| formula | space group | system | method | remark | surface formation energy [J/m^2] | measured |
|---|---|---|---|---|---|---|
| rock-salt CaO (110) surface | Fm-3m, #225 | 13.3 Å thick | rigid-ion Morse (force field) | - | 1.47 | CaO (Fm-3m): mean surface energy 1.31 J/m² (298 K, surface enthalpy) |
| orthorhombic CuAuTe (010) surface | Cmcm, #63 | 13.3 Å thick | MACE-MPA-0 (machine-learned potential) | - | 0.19 | - |
| θ-Al2O3 | C2/m | (110) surface, 8.6 Å film | PBE+D3(BJ) | doubtful: it includes the strain energy of another functional's geometry | 2.28 | Al2O3 (phase not stated): mean surface energy 0.905 J/m² (face) |
| monoclinic NiCu6 (001) surface | C2/m, #12 | 7.6 Å thick | DFT (PBE) | - | 1.58 | - |
| Ga3AlN3P | Cm | (010) surface, 6.7 Å film | PET-OMat-S (machine-learned potential) | - | 0.77 | - |
| C40 CrSi2 (0001) surface | P6222, #180 | 10.5 Å thick | AM05 | doubtful: it includes the strain energy of another functional's geometry | 2.33 | - |
| hexagonal Mg10CdPb (10-10) surface | P-62m, #189 | 9.5 Å thick | DFT (LDA) | doubtful: it includes the strain energy of another functional's geometry | 0.85 | - |
| trigonal AuCdSn2 (10-10) surface | P-3m1, #164 | 3.9 Å thick | DFT (PBE) | doubtful: it includes the strain energy of another functional's geometry | 0.42 | - |
| monoclinic ordered NiP0.5As0.5 (010) surface | C2/m, #12 | 7.0 Å thick | DFT (r2SCAN) | doubtful: it includes the strain energy of another functional's geometry | 1.03 | - |
| cubic RuGe (110) surface | Pm-3m, #221 | 8.5 Å thick | r²SCAN+rVV10 | doubtful: it includes the strain energy of another functional's geometry | 1.67 | - |
| Ba2YNbO6 | Fm-3m | (110) surface, 9.0 Å film | DFT (PBE) | - | 1.19 | - |
| ScInN2 | R-3m | (11-20) surface, 8.2 Å film | DFT (PBE) | - | 2.00 | - |
| Mn2IrAu | P4/mmm | (110) surface, 5.9 Å film | DFT (PBE) | not the ground state; doubtful: it includes the strain energy of another functional's geometry | 1.91 | - |
| NbAsP | C2/m | (100) surface, 12.1 Å film | PET-OMat-S+D3(BJ) (machine-learned potential) | - | 1.80 | - |
| orthorhombic Pt2AgCu3 (010) surface | Amm2, #38 | 3.7 Å thick | PET-OMAD-S (machine-learned potential) | - | 1.72 | - |
| orthorhombic NiCu2 (100) surface | Immm, #71 | 6.2 Å thick | SevenNet-0 (machine-learned potential) | - | 1.75 | - |